Simulation summary

Calculations on Ag7Tl (Fm-3m, cubic) with WC (remark: doubtful: the k-mesh, or the interpolation on it, may be too coarse) yield an electronic DOS in a window of about ±0.2 eV centered on the Fermi energy of 0.224 states/eV per atom.

Calculations on Hf2ZrNbS8 (P3m1, trigonal) (uniaxially strained by -1.6% along [1-100]) with r²SCAN+D3(BJ) yield a strain averaged over the two transverse directions of 0.301 %.

With GGA-PBEsol, we obtain for TiWMoSe6 (P3m1, trigonal) a calculated E_gap of 0.00 eV.

With r²SCAN+rVV10, we obtain for Mg3PtGa3Ge2 (P-62m) a cell volume per atom of 17.4 A^3/atom.

With r²SCAN, we obtain for Ni2In-type MnFeGe a lattice parameter along the a axis of 4.182 angstrom, a length of lattice vector c of 5.275 angstrom, a mass density of 7.622 g/cm3 and a mean nearest-neighbor separation of 2.489 angstrom. When it is measured, a = 4.104, c = 5.223 Å (MnGeNi type, hexagonal).

Calculations on NiCuAl2 (Imm2, orthorhombic) (under biaxial strain of +3% in the (001) plane) with PET-OMat-S (machine-learned potential) yield a ΔE vs. the undeformed cell of 17.41 meV per atom and a half-trace of the in-plane stress tensor (compression negative) of 6.748 GPa.

Calculations on beta-indium(II) selenide (P63/mmc, hexagonal) with LDA yield a min. optical phonon freq. at Γ (imag. as negative) of 22.77 cm-1.

Calculations on GaBiV2O8 (P-1) with PET-OMAD-S (machine-learned potential) (remark: without LO-TO splitting) yield a maximum zone-center phonon frequency (no LO-TO splitting) of 878 cm-1.